Calculated properties

At the HSE06 + spin-orbit coupling level, the junction between In0.1875Al0.8125As0.0625P0.9375 and In0.125Ga0.875As0.375P0.625, pseudomorphic on GaAs0.375P0.625(001) shows an electron barrier from the first layer into the second layer of 0.455 eV, a hole barrier from the first layer into the second layer of -0.654 eV, a calculated band gap of the first layer of 2.143 eV and a calculated band gap of the second layer of 1.943 eV. At the r²SCAN+rVV10 level, the Ca2V2O7(001) (P-1)/InGaP2(100) (P-4m2) [zincblende (110)] interface shows a work of separation W_sep of 0.56 J/m2, a shortest nearest-neighbor distance across the interface of 2.26 angstrom and an interface dipole potential step ΔV of -1.12 eV. According to HSE06 hybrid DFT, NiSi0.5Ge0.5(010)/Si0.5Ge0.5(001) interface with Te substituted for Ge or Si (1.62×10¹⁴/cm²) (remark: a nearly equal site gives another shift; a lone dopant may differ; an idealized interface; the same calculation in r2SCAN failed its lab check) has an energy at the Si site in bulk Si0.5Ge0.5 relative to the main interface site of 1.18 eV, an energy on the Ge site in the third Si0.5Ge0.5 atomic layer relative to the main interface site of 0.49 eV, a solute energy relative to the main interface site (substituted for Si, second atomic layer on the Si0.5Ge0.5 side) of 0.03 eV, an energy with respect to the main interfacial site when replacing germanium in the first atomic layer of Si0.5Ge0.5 of 0.00 eV and an energy at the Ge site in bulk NiSi0.5Ge0.5 relative to the main interface site of 0.56 eV. At the r²SCAN+rVV10 level, the Mg(10-10) (P63/mmc)/Bi2In4S9(101) (P21/m) interface shows a shortest nearest-neighbor distance across the interface of 2.39 angstrom and an interface dipole potential step ΔV of 0.48 eV.